We ran DFT (r2SCAN) on O vacancy near the amorphous Al₂O₃/amorphous InGaZn₄O₇ interface (2.2 Å into the amorphous InGaZn4O7 from interface 1, total charge 0, reaction: the O vacancy + H2 → 2 H on its cations) (remark: one path at one site in one model; only H's modes are counted, with one too many at the saddle; not checked against measurements) and found that its ZPE correction to the forward barrier (H) is 0.036 eV, its ZPE(TS) − ZPE(initial state), D isotope is 0.025 eV, its zero-point energy correction to the reverse barrier for hydrogen is 0.001 eV, its change in reverse barrier height due to zero-point energy, D case is 0.001 eV, its zero-point energy contribution to ΔE of reaction, with hydrogen is 0.035 eV and its ZPE(final state) − ZPE(initial state), D isotope is 0.025 eV.

We ran ωB97M-V//ωB97X-D3(BJ) on dissociative electron capture by gaseous Al(SiH₃)Cl₂ to form the AlCl₂⁻ anion and neutral SiH₃ (remark: not checked against measurements) and found that its minimum energy thermochemically required for the reaction at 0 K is 0.64 eV.

When the reaction SiH2I2 → SiHI2* + H* at a full inhibitor layer of aniline (bound by aniline → C6H6N* + ½ H2; 5.4 per nm²), less one molecule per cell, on clean Cu(111) (1.48 nm² slab cell, gas phase at 10 Pa) is calculated with transition-state theory on rev-vdW-DF2//r2SCAN+rVV10 (remark: not checked against measurements; assumes that the H is carried off; from a constrained structure, not a true saddle; the top may be a constrained point on the way into the layer; with estimated vibrations), the log10 of the net rate per site in s⁻¹ at 250 °C, ignoring competing reactions is -5.4, the log10 of the net rate per site in s⁻¹ at 400 °C, ignoring competing reactions is -4.4 and the log10 of the net rate per site in s⁻¹ at 550 °C, ignoring competing reactions is -3.7.

When CrB-type ZrNi (after r2SCAN structural relaxation, unit cell with a < c < b) is calculated with r2SCAN + Boltzmann transport with a constant mean free path (remark: not checked against measurements; the lattice has imaginary phonons at 295 K in one or more functionals), the three-axis average of the transverse orbital MR at a field-mean free path product of 100 T nm is 1.0 %, the three-axis average of the transverse orbital MR at a field-mean free path product of 1000 T nm is 30 %, the orbital LMR at B × MFP = 100 T nm (mean of three axes) is 0.55 % and the orbital LMR at B × MFP = 1000 T nm (mean of three axes) is 13 %.

When O vacancy near the amorphous HfO₂/amorphous In₂O₃ interface (5.4 Å into the amorphous HfO2 from interface 1, total charge +2, reaction: H in the O vacancy + H on a nearby anion → the vacancy + H2) is calculated with DFT (r2SCAN) (remark: one path at one site in one model; may include a change elsewhere in the stack; only H's modes are counted, with one too many at the saddle; not checked against measurements), the ZPE correction to the forward barrier (H) is -0.047 eV, the ZPE(TS) − ZPE(initial state), D isotope is -0.033 eV, the zero-point energy correction to the reverse barrier for hydrogen is 0.050 eV, the change in reverse barrier height due to zero-point energy, D case is 0.036 eV, the zero-point energy contribution to ΔE of reaction, with hydrogen is -0.097 eV and the ZPE(final state) − ZPE(initial state), D isotope is -0.069 eV.

We ran r2SCAN ΔSCF on r2SCAN+rVV10 geometries on a C atom (bonded to 2 H, C and Ga; one of 2 alike) of intact adsorbed GaEt3 on bare (001) surface of C54-TiSi₂ (areal coverage of 0.64 per square nanometer) (remark: its lab check passed, but had no case like this; the thin slab distorts; the surface is metastable, as it has a lower form; at best metastable, as a reacted form is lower) and found that its C 1s core-electron binding energy (CEBE) from EF on a scale anchored to one measured line is 283.82 eV.

When a C atom (in C2H6Ga; bonded to 3 H and Ga; C-Ga 1.97 Å) of reacted GaMe3 (split into C2H6Ga (on O) and CH3 (on Ga)) on bare, unpassivated amorphous InGaZnO₄ (areal coverage of 0.86 per square nanometer) is calculated with PBEsol ΔSCF on r2SCAN+rVV10 geometries (remark: not checked against measurements; one small patch, and a learned potential made the glass; other products may be lower), the shift in carbon 1s binding energy from that of carbon bonded to 3 H and Ga in trimethylgallium vapour is 0.18 eV.

We ran rev-vdW-DF2 on Ti in place of one Mo atom 1.5 Å below the Si-terminated Mo3Si(110) surface and found that its height h of Ti above the top atoms of the bare surface is -1.49 Å, its deviation of the titanium atom from the regular lattice position is 0.04 Å, its distance from the titanium atom to its nearest molybdenum neighbor is 2.43 Å, its distance from the titanium atom to its nearest silicon neighbor is 2.64 Å, its net Bader charge of Ti is 1.04 e and its maximum relaxation distance of any host atom is 0.03 Å.

We ran DFT (LDA) on wurtzite GaN with Si on 6.25% of the cation sites and compensating vacancies on 2.08% of the cation sites (stress-free, one quasi-random Ga44Si3N48 cell, single domain) (remark: not checked against measurements) and found that its 33 component of the piezoelectric stress tensor e is 0.84 C m⁻², its 31 component of the piezoelectric stress tensor e is -0.45 C m⁻², its 15 component of the piezoelectric stress tensor e is -0.33 C m⁻² and its e31,f is -0.65 C m⁻².

When the gas-phase protolysis Cu(iPr-amd) + HI → CuI + HiPr-amd (HiPr-amd: N,N'-diisopropylacetamidine, iPr-amd: N,N'-diisopropylacetamidinate) is calculated with ωB97X-D3(BJ), the Cu–N bond distance (reacting bond, first reactant) is 2.02 Å, the Mayer bond order of the first reactant's reacting copper–nitrogen bond is 0.97, the Cu Hirshfeld charge (first reactant) is 0.36 e, the length of the reacting H–I bond in the second reactant is 1.61 Å and the BO_Mayer(H–I) of the reacting bond in reactant 2 is 0.99.

When the initial uptake of RuO4 after the inhibitor N,N-dimethylaniline (100 Pa; a layer with a one-molecule gap in each cell wherever it stays) on clean TiN(100) vs. amorphous Si₃N₄ (4.3 NH₂/nm², 4.3 NH/nm²) (under 10 Pa of precursor) is calculated with transition-state theory on optB88-vdW//r2SCAN+rVV10 (no better than guessing on published processes) (remark: r2SCAN+rVV10 missed its lab check on sticking probabilities; first steps on ideal surfaces, not a film's selectivity; one patch of a glass that a learned potential made; the limits are for a further step that takes 1 s or no time; the slab has a lower form; this approach missed its lab check on selectivity), the lower limit of lg(r_TiN(100)/r_Si₃N₄) at 350 °C is 6.7 and the upper-bound log10 uptake-rate ratio TiN(100)/Si₃N₄ at 350 °C is 8.4.

When gaseous MoCl4(thf)2 (thf: tetrahydrofuran) is calculated with ωB97M-V//PBE0-D3(BJ), the E(BS singlet) − E(triplet) is 27.5 kJ/mol.

When the reaction O-H* + Ru(EtCp)2 → O-Ru(EtCp)* + EtCpH (Ru(EtCp)2 = bis(ethylcyclopentadienyl)ruthenium) at a full inhibitor layer of bis(dimethylamino)dimethylsilane (bound by SiMe2(NMe2)2 + H* → SiC4H12N* + C2H7N; 2.0 per nm²), less one molecule per cell, on OH-terminated amorphous TiO₂ (4.1 OH nm⁻²) (1.46 nm² slab cell, gas phase at 10 Pa) is calculated with transition-state theory on HSE06-D3(BJ)//r2SCAN+rVV10 (remark: not checked against measurements; from a constrained structure, not a true saddle; one patch of a glass that a learned potential made; with estimated vibrations), the log10 of the net rate per site in s⁻¹ at 150 °C, ignoring competing reactions is -15.0, the log10 of the net rate per site in s⁻¹ at 250 °C, ignoring competing reactions is -11.5 and the log10 of the net rate per site in s⁻¹ at 350 °C, ignoring competing reactions is -9.1.

When the aqueous reaction of HF with the hydrogen-terminated Si10 cage that cleaves the SiF₂-Si bond at an edge site representing the (100) surface (3 extra explicit H2O, [etchant] = 1 M, associative pathway) is calculated with ωB97M-V/C-PCM//B3LYP-D4 (remark: this method missed its lab check; B3LYP-D4 and ωB97M-V disagree, so the saddle may be misplaced), the ΔG‡(25 °C, largest rise from reactants or any earlier minimum) is 73.7 kJ/mol and the log10(k_Eyring/s⁻¹) per bond at 25 °C with 1 mol/L etchant is -0.1.

When gaseous SnF3(PH3) (name: trifluoro(phosphine)tin) is calculated with ωB97M-V//ωB97X-D3(BJ) (remark: not checked against measurements), the adiabatic electron affinity (anion is a weakly bound complex of fragments) is 3.98 eV.

When the reaction PH3(g) → PH2* + H* (dissociative adsorption) at the two atoms of one dimer (bare Ge and bare Ge) on clean (2×1)-reconstructed Ge₀.₈₇₅Sn₀.₁₂₅(001) under −1.9% epitaxial strain, matched to Ge (2.56 nm² surface cell) is calculated with rev-vdW-DF2//r2SCAN+rVV10 (remark: not checked against measurements; one random arrangement of the alloy), the pre-reaction adsorption energy, negative when bound is -0.80 eV and the energy of reaction, from isolated reactants to product is -1.15 eV.

When Si substituting for Al at the coincidence interface of RuAl(110) with Si-terminated 3C-SiC(111) (solute coverage 1 atom per 1.64 nm², 13:20 coincidence cell, 16.1° rotation, SiC strained 0.8% and -1.3%) is calculated with RPBE (remark: not checked against measurements; an idealized interface, with no sites tried inside the SiC), the energy of the solute at its most stable segregation site minus that on a substitutional site in bulk RuAl is -0.17 eV.

We ran DFT-PBEsol on polar orthorhombic (Pca21) ZrO2 with Al on 6.25% of the cation sites, Ce on 3.12% of the cation sites and compensating vacancies on 1.56% of the O sites (stress-free, one quasi-random Zr29Al2CeO63 cell, single domain, axis 1 the long one and 3 along the polarization as counted from fluorite) (remark: not checked against measurements) and found that its 33 component of the piezoelectric stress tensor e is -1.69 C m⁻², its 31 component of the piezoelectric stress tensor e is -1.21 C m⁻², its 32 component of the piezoelectric stress tensor e is -1.69 C m⁻², its 15 component of the piezoelectric stress tensor e is -0.14 C m⁻² and its 24 component of the piezoelectric stress tensor e is 0.85 C m⁻².

We ran ωB97M-V//ωB97X-D3(BJ) on the gas-phase dissociation MoOCl(NEt2) → MoCl(NEt2) + O (remark: not checked against measurements; a ground state's spin is unsure) and found that its BDE at 0 K is 6.44 eV.

We ran a collision-limit estimate on r2SCAN-D4//PBE0-D3(BJ) on the gas-phase reaction SnMe3 → SnMe2 + Me (remark: not checked against measurements) and found that its log10 k∞ (s⁻¹), upper bound, 200 °C is -0.1, its log10 k∞ (s⁻¹), upper bound, 300 °C is 3.0 and its log10 k∞ (s⁻¹), upper bound, 400 °C is 5.2.

When gaseous IrCl(PF3)2⁺ (doublet, cation of: chlorobis(trifluorophosphine)iridium) is calculated with ωB97X-D3(BJ), the R_Ir–Cl is 2.195 Å, the shortest centre–ligand Ir–P bond distance is 2.137 Å, the largest Ir–P separation between centre and ligand is 2.227 Å, the narrowest Cl–Ir–P angle is 105 °, the widest angle at iridium between Ir–Cl and Ir–P bonds is 152 ° and the angle P-Ir-P is 90 °.

When the gas-phase reaction HfI4 → HfI3 + I is calculated with CCSD(T)//PBE0-D3(BJ) (remark: not checked against measurements), the BDE_298 is 358.5 kJ/mol.

When H atom loss from gaseous ReO₂H to form ReO₂ is calculated with CCSD(T)//ωB97X-D3(BJ) (remark: not checked against measurements; a ground state's spin is unsure), the BDE at 0 K is 3.26 eV.

We ran r2SCAN-D4/SMD//B3LYP-D4 on the aqueous cleavage of the Si-O bond of SiF3-OSi(OH)3 (a cluster model of SiO2) by HF with HCl (3 further explicit waters, etchant at 1 mol/L, its parts already together, associative path) (remark: this method missed its lab check) and found that its ΔG‡(25 °C, largest rise from reactants or any earlier minimum) is 26.7 kJ/mol and its log10 of the reaction rate per bond in 1/s from the Eyring equation at 25 °C with the preassociated etchant complex at 1 M is 8.1.